First-principles data

* Bi2GaAlO6 (Pm, no. 6): r2SCAN+rVV10 IIR of the most intense line 1472 km/mol per formula unit, summed intensity of all IR-active modes per unit volume 76.12 km/mol per Å³, ratio of strongest-line to total infrared intensity (I_max/I_tot) 16 %, highest Γ-point phonon frequency without LO–TO splitting 751 cm^-1